Calculations on K2MnFeF6 (Immm) (start: r²SCAN) with DFT (r2SCAN) yield an energy gap Eg of the r²SCAN calculation used as input to G₀W₀ of 1.18 eV. Calculations on Li2CrVO4 (R-3m) with DFT (r2SCAN) yield an energy gap Eg of the r²SCAN calculation used as input to G₀W₀ of 0.59 eV. With DFT (r2SCAN), we obtain for 2H-BaMnO3 (P63/mmc) (start: r²SCAN) an energy gap Eg of the r²SCAN calculation used as input to G₀W₀ of 2.68 eV. Calculations on MnFeO2 (C2/m) (start: r²SCAN) with DFT (r2SCAN) yield an energy gap Eg of the r²SCAN calculation used as input to G₀W₀ of 0.50 eV. Calculations on AgCoF3 (R-3c) (start: r²SCAN) with DFT (r2SCAN) yield an energy gap Eg of the r²SCAN calculation used as input to G₀W₀ of 0.99 eV. With DFT (r2SCAN), we obtain for CdMn3O4 (R-3m) (start: r²SCAN) an energy gap Eg of the r²SCAN calculation used as input to G₀W₀ of 0.39 eV. With DFT (r2SCAN), we obtain for Sr2FeO3 (Immm) (start: r²SCAN) an energy gap Eg of the r²SCAN calculation used as input to G₀W₀ of 1.17 eV. Calculations on CuCrF6 (R-3) (start: r²SCAN) with DFT (r2SCAN) yield an energy gap Eg of the r²SCAN calculation used as input to G₀W₀ of 0.35 eV. Calculations on inverse spinel nickel manganite (Imma) (start: r²SCAN) with DFT (r2SCAN) yield an energy gap Eg of the r²SCAN calculation used as input to G₀W₀ of 0.48 eV. Calculations on CuMn(CO3)2 (P-1) (start: r²SCAN) with DFT (r2SCAN) yield an energy gap Eg of the r²SCAN calculation used as input to G₀W₀ of 0.54 eV. Calculations on FePdF5 (P-1) (start: r²SCAN) with DFT (r2SCAN) yield an energy gap Eg of the r²SCAN calculation used as input to G₀W₀ of 1.97 eV. Calculations on manganese(II) aluminate spinel (Fd-3m) (start: r²SCAN) with DFT (r2SCAN) yield an energy gap Eg of the r²SCAN calculation used as input to G₀W₀ of 3.17 eV.